Calculated properties

Q: What does SevenNet-0 (machine-learned potential) give for AlGa5P2As4 (R3, #146) (uniaxial strain ε = +2.4% along [1-100])?
A: The lowest q = 0 optical phonon frequency ν_opt (minus sign if imaginary) is 74.31 1/cm.